Simulation summary

With r2SCAN+D3(BJ)-ATM, we obtain for monoclinic benzene (C$_{6}$H$_{6}$) (biaxially strained by -1.5% in the (001) plane) an average electron effective mass of 1.46 m_0.